Calculated properties

- MgO(100) after 5.7 per nm² O-to-2 F replacements on the bare surface, recoil ejection of MgF from the surface, kick along the outward normal to the group MgF as a whole with ligands that it shared with its neighbours, which has 1 Mg-O, 3 Mg-F and 2 F-Mg bonds to the surface and whose Mg lies 0.16 Å below the highest atom, 1.41 nm² cell at 0 K: r2SCAN+rVV10 on r2SCAN geometries (remark: not checked against measurements) frozen-atom removal energy (to take neutral MgF far away with every atom frozen) 10.27 eV
- initially bare Si(111), with adatoms and rest atoms (2×2), then modified (added H: 2.6 per nm²), recoil ejection of SiH from the surface, kick along the outward normal to the group SiH as a whole, which has 3 Si-Si bonds to the surface and whose Si lies 2.86 Å below the highest atom, 1.54 nm² cell at 0 K: HSE06 on r2SCAN geometries (remark: the same calculation in r2SCAN missed its lab check on differences between elements' cohesive energies) frozen-atom removal energy (to take neutral SiH far away with every atom frozen) 7.09 eV
- rearranged form of amorphous HfO2 with F, then modified (added HF: 1.7 per nm²), recoil ejection of HfF from the surface, kick along the outward normal to the group HfF as a whole, which has 4 Hf-F and 1 Hf-O bonds to the surface and whose Hf lies 1.84 Å below the highest atom, 1.19 nm² cell at 0 K: HSE06 on r2SCAN geometries (remark: not checked against measurements; a learned potential made the glass) frozen-atom removal energy (to take neutral HfF far away with every atom frozen) 20.80 eV